Simulation summary

| compound | case | method | remark | E_ads of the molecule (negative = bound) [eV] |
|---|---|---|---|---|
| bare Ru(0001) | H2O adsorbed on a full inhibitor layer of butanethiol (bound by BuSH → C4H9S* + ½ H2; 5.7 per nm²), 1.57 nm² cell | rev-vdW-DF2//r²SCAN+rVV10 | r2SCAN+rVV10 missed its lab check on layers' densities and losses | -0.02 |
| Mo (110), bare | tetrakis(ethylmethylamido)hafnium adsorbed, in-plane cell area 1.12 nm² | RPBE//r²SCAN+rVV10 | not checked against measurements; crowded by its periodic images | 0.36 |
| bare W(110) | isopropoxodimethylaluminium adsorbed on a full inhibitor layer of acetic acid (bound by AcOH → C2H3O2* + ½ H2; 7.4 per nm²), 1.48 nm² cell | r²SCAN+rVV10 | not checked against measurements | -1.51 |
| OH-terminated amorphous Al2O3 (7.2 OH nm⁻²) | MoOCl4 adsorbed on a full inhibitor layer of (dimethylamino)trimethylsilane (bound by SiMe3(NMe2) + H* → SiC3H9* + C2H7N; 2.7 per nm²), less one molecule per cell,, in-plane cell area 1.11 nm² | HSE06-D3(BJ)//r²SCAN+rVV10 | not checked against measurements; one patch of a glass that a learned potential made; the slab has a lower form | -1.01 |
| amorphous Si3N4 with 4.3×10¹⁴ cm⁻² NH2 and 4.3×10¹⁴ cm⁻² NH | HfCl4 adsorbed on a full inhibitor layer of butylamine (bound by BuNH2 → C4H11N*; 1.7 per nm²), in-plane cell area 1.16 nm² | ωB97M-V//r²SCAN+rVV10 | not checked against measurements; one patch of a glass that a learned potential made; the slab has a lower form | -2.59 |
| amorphous WO3 slab with a surface OH density of 4.1 per nm², modeling the native oxide on tungsten | MoO2Cl2 adsorbed on a full inhibitor layer of (dimethylamino)trimethylsilane (bound by SiMe3(NMe2) + H* → SiC3H9* + C2H7N; 2.7 per nm²), in-plane cell area 1.46 nm² | ωB97M-V//r²SCAN+rVV10 | not checked against measurements; one patch of a glass that a learned potential made | -0.45 |
| OH-terminated amorphous HfO2 (6.7 OH nm⁻²) | HfCl4 adsorbed on a full inhibitor layer of trimethoxy(phenyl)silane (bound by SiPh(OMe)3 + H* → SiC8H11O2* + CH4O; 2.5 per nm²), less one molecule per cell,, in-plane cell area 1.19 nm² | HSE06-D3(BJ)//r²SCAN+rVV10 | not checked against measurements; includes a rearrangement of the surface; one patch of a glass that a learned potential made; the reference layer relaxed to a lower form | -2.60 |
| bare TiN(100) slab | tetrakis(dimethylamido)zirconium adsorbed on a full inhibitor layer of acetic acid (bound by AcOH → C2H3O2* + ½ H2; 5.6 per nm²), in-plane cell area 1.78 nm² | rev-vdW-DF2//r²SCAN+rVV10 | not checked against measurements; its electronic state is in doubt | -0.32 |